Simulation summary

1. bare Mo(110), surface Mo atom (bonded to 10 Mo, and to 2 F of the adsorbate; 0.1 Å above the adsorbate-free surface's top heavy atom) beside reacted hexafluorobutadiene (split into C4F4 (on Mo) and 2 × F (on Mo)), coverage 0.89 per nm²: r2SCAN ΔSCF on r2SCAN+rVV10 geometries (remark: its lab check passed, but had no case like this; other products may be lower) Fermi-referenced Mo 3d5/2 XPS binding energy calibrated to a single measured peak 228.06 eV, binding energy offset of the molybdenum 3d5/2 photoemission peak from the substrate's own peak 0.17 eV, initial-state contribution to the substrate-referenced molybdenum 3d5/2 binding-energy shift 0.33 eV, ΔBE_final(Mo 3d5/2) vs. substrate peak -0.16 eV